Simulation summary

(112̄0)-oriented trigonal CdZn₂S₂Te surface in P3m1, 4.1 Å thick film by PBEsol => electron affinity χ 3.5 eV